DFT results

Gd-doped wurtzite GaN with Gd on 33.3% of cation sites, (0001) layer under equibiaxial strain of -3%, one Ga32Gd16N48 special quasi-random cell, domain-wall-free polarity inversion through the h-BN-like layered structure
functional: r2SCAN
remark: not checked against measurements
activation barrier for ferroelectric switching: 411.8 meV per formula unit
relative energy of the reversed state (initial state = 0, dopants not redistributed): 5.7 meV per formula unit

SiH3CH3 adsorbed on Si-terminated C54-TiSi2(111) precovered with 8.8 Si per nm², 1.36 nm² cell
functional: r2SCAN+rVV10//rev-vdW-DF2
remark: the same calculation in rev-vdW-DF2 missed its lab check on clean surfaces
E_ads (negative if bound): -0.29 eV